Calculated properties

Gd2MgO2Se2 [P42/nmc] by r2SCAN → average Gd Bader charge 2.07 e, average Mg Bader charge 1.64 e, average O Bader charge -1.36 e, average Se Bader charge -1.54 e